We ran DFT (PBEsol) on Cd₆S₂Se₃Te (P31m) and found that its K0 is 53 GPa.

We ran DFT (PBEsol) on Ni₃Co₃Mg₂C₂ (P4mm) and found that its formation enthalpy is -0.2 eV/atom.

We ran PBE+D3(BJ) on CoAg₂GeO₄ (P3̄m1) (biaxially strained by -1% in the (101̄0) plane) and found that its unit-cell edge length c is 14.41 Å, its volumetric mass density is 6.755 g/cm3, its mean nearest-neighbour (NN) spacing is 2.006 Å, its minimum first-shell coordination distance d_min of Co is 1.897 Å, its maximum first-shell Co–neighbour separation r_max is 1.906 Å and its strain perpendicular to the (101̄0) plane is 0.409 %.

We ran DFT (PBEsol) on PbCuCoRe (F4̄3m) (in the MnCoCuPb lattice) and found that its net spin moment is 0.6 Bohr magnetons per atom.

When PtZrS₂Se₂ (P3m1) is calculated with SevenNet-l3i5 (machine-learned potential) (remark: doubtful: it includes the strain energy of another functional's geometry), the formation enthalpy is -0.9 eV/atom.

When a two-dimensional (2D) nanosheet of Sb₂Se₂Te is calculated with DFT (PBE) (remark: doubtful), the ionization potential (IP) is 5.4 eV.

We ran DFT (PBEsol) on Zr₃HfC₃N (R3m) (biaxially strained by +0.8% in the (112̄0) plane) and found that its electronic density of states near the Fermi level (within about 0.2 eV) is 0.162 states/eV per atom, its E_strain is 2.577 meV per atom and its mean in-plane stress σ∥ (positive = tensile) is 4.261 GPa.

We ran DFT (PBE) on TaBaO₃ (Pm3̄m) (biaxially strained by -2% in the (001) plane) and found that its electronic density of states near the Fermi level (within about 0.2 eV) is 0.223 states/eV per atom.

When InBP₂ (R3m) (biaxially strained by -1.2% in the (0001) plane) is calculated with PET-MAD-S 1.6 (machine-learned potential), the E_strain is 2.605 meV per atom and the mean in-plane stress σ∥ (positive = tensile) is -1.862 GPa.

We ran MACE-MPA-0 (machine-learned potential) on SnHf₂Pb₃O₉ (P3m1) and found that its C44 is 54.24 GPa, its Poisson's ratio (Hill) is 0.287, its polycrystalline longitudinal sound velocity is 4.789 km s⁻¹, its polycrystalline shear wave velocity is 2.618 km s⁻¹ and its elastic Debye temperature θD is 356.1 K.

We ran DFT (PBEsol) on Zn₂LiO₃ (C2/c) (under uniaxial strain of -1.6% in the [010] direction) (remark: doubtful) and found that its electronic density of states near the Fermi level (within about 0.4 eV) is 0.567 states/eV per atom.

When Pd3Ag3Sn2 (Pm) is calculated with DFT (PBEsol), the volumetric mass density is 10.14 g/cm3, the mean nearest-neighbour (NN) spacing is 2.683 Å, the cell parameter a is 6.772 Å, the length of lattice vector b is 2.977 Å, the unit-cell edge length c is 7.181 Å and the β (conventional cell) is 95.49 deg.